compound	system	functional	remark	result
ZrSiO4	Cu_{i} diffusion, zircon-type, doubly positive, unpaired electrons: 1	hybrid DFT (HSE06)	this method missed its lab check	migration energy E_m parallel to [0 0 1] 0.31 eV
SiC	Pd migration by the interstitial mechanism, 4H, charge 0	CCSD(T) embedded in RPA+	this method missed its lab check	migration energy barrier E_m within the (0 0 1) plane 0.89 eV
ordered Si0.5Ge0.5	Pd_{i} diffusion, ordered zinc-blende, net charge 0	RPA+ on r2SCAN's orbitals	-	migration energy for three-dimensional diffusion 0.25 eV
HfO2	Cr_{i} diffusion, polar orthorhombic, net charge 0, unpaired electrons: 2	RPA+ on r2SCAN's orbitals	If the spin changes on the way, to 4 unpaired electrons, the barrier in r2SCAN could be as low as 1.75 eV; If the spin changes on the way, to 4 unpaired electrons, the barrier in HSE06 could be as low as 1.60 eV; this method missed its lab check	migration energy E_m parallel to [0 0 1] 2.52 eV